Calculated properties

solid Ni(C12H28NP2Se2)2 (C12H28NP2Se2 has SMILES CC(C)P(=[Se])(N=P([Se-])(C(C)C)C(C)C)C(C)C), crystalline molecular solid, P$\bar{1}$ symmetry, primitive-cell Z = 2
functional: rev-vdW-DF2
remark: this method missed its lab check on differences between like compounds; this functional's sublimation energies depend on the pseudopotentials
sublimation energy excluding zero-point and thermal contributions: 220.1 kJ mol⁻¹
estimated sublimation enthalpy ΔH$_{sub}$ at 298 K (static ΔE$_{sub}$ − 2RT): 215.1 kJ mol⁻¹
E$_{coh}$ (relative to isolated molecules at the in-crystal geometry): 227.0 kJ mol⁻¹
single-molecule energy change on optimisation in vacuo from the solid-state geometry: -6.9 kJ mol⁻¹